Computed values

rock-salt AgBr | HSE06+D3 | computed E$_g$^dir: 3.93 eV; vs measured: AgBr (phase not stated): smallest direct gap 4.44 eV (4.2 K, exciton peak plus binding energy, optical absorption)